First-principles data

## C24H24Cu2N6O12 in P-1
r2SCAN+rVV10 results
nearest-neighbour H–O distance: 0.99 angstrom
nearest-neighbour H–C distance: 1.08 angstrom
nearest-neighbour N–O distance: 1.24 angstrom
nearest-neighbour C–O distance: 1.25 angstrom
nearest-neighbour N–C distance: 1.33 angstrom
nearest-neighbour Cu–O distance: 1.94 angstrom

## Sr2Rh3IrGe4 in P-4m2
DFT-r2SCAN results
nearest-neighbour Ir–Ge distance: 2.45 angstrom
nearest-neighbour Rh–Ge distance: 2.45 angstrom
nearest-neighbour Sr–Ge distance: 3.29 angstrom

## strontium thorium hydride (Sr2ThH8) in Immm
DFT-r2SCAN results
closest H–H contact distance: 2.22 angstrom
nearest-neighbour Th–H distance: 2.31 angstrom
nearest-neighbour Sr–H distance: 2.41 angstrom

## La5Ru3Zn2 intermetallic in I2_13
DFT-r2SCAN results
nearest-neighbour Ru–Zn distance: 2.66 angstrom
nearest-neighbour La–Ru distance: 2.82 angstrom

## YbAu2In4 intermetallic in P2_1/m
DFT-r2SCAN results
nearest-neighbour Au–In distance: 2.81 angstrom
nearest-neighbour Yb–In distance: 3.29 angstrom

## BrClHg2P in C2/m
r2SCAN+rVV10 results
closest P–P contact distance: 2.19 angstrom
nearest-neighbour Hg–P distance: 2.42 angstrom
nearest-neighbour Hg–Cl distance: 2.45 angstrom
nearest-neighbour Hg–Br distance: 2.94 angstrom

## CCl4IY4 in C2/m
r2SCAN+rVV10 results
nearest-neighbour Y–C distance: 2.39 angstrom
nearest-neighbour Y–Cl distance: 2.71 angstrom
nearest-neighbour Y–I distance: 3.18 angstrom

## V2Ga2Al7 in C2/m
DFT-r2SCAN results
nearest-neighbour Ga–Al distance: 2.57 angstrom
nearest-neighbour V–Al distance: 2.57 angstrom

## TaPd6Sn intermetallic in P4/mmm
DFT-r2SCAN results
closest Pd–Pd contact distance: 2.74 angstrom
nearest-neighbour Ta–Pd distance: 2.74 angstrom
nearest-neighbour Pd–Sn distance: 2.80 angstrom

## B2O6PaTl in C2/c
DFT-r2SCAN results
nearest-neighbour B–O distance: 1.37 angstrom
nearest-neighbour Pa–O distance: 2.17 angstrom
nearest-neighbour Tl–O distance: 2.75 angstrom

## Sc2RhIrIn4 intermetallic in Amm2
DFT-r2SCAN results
nearest-neighbour Sc–Ir distance: 2.69 angstrom
nearest-neighbour Sc–Rh distance: 2.70 angstrom
nearest-neighbour Rh–In distance: 2.75 angstrom
nearest-neighbour Ir–In distance: 2.76 angstrom

## Ti3AlB4 in Pmmm
DFT-r2SCAN results
closest B–B contact distance: 1.75 angstrom
nearest-neighbour Ti–B distance: 2.31 angstrom
nearest-neighbour Al–B distance: 2.34 angstrom

## potassium terbium yttrium oxide (K3Tb2YO6) in C2/m
DFT-r2SCAN results
nearest-neighbour Y–O distance: 2.31 angstrom
nearest-neighbour Tb–O distance: 2.32 angstrom
nearest-neighbour K–O distance: 2.79 angstrom

## NbRhIr2 in P4/mmm
DFT-r2SCAN results
nearest-neighbour Nb–Ir distance: 2.75 angstrom
nearest-neighbour Rh–Ir distance: 2.75 angstrom

## SrCuPuO5 in C2/c
DFT-r2SCAN results
nearest-neighbour Cu–O distance: 1.90 angstrom
nearest-neighbour Pu–O distance: 1.93 angstrom
nearest-neighbour Sr–O distance: 2.45 angstrom

## La6PTe5 in C2/m
r2SCAN+rVV10 results
nearest-neighbour La–P distance: 2.95 angstrom
nearest-neighbour La–Te distance: 3.21 angstrom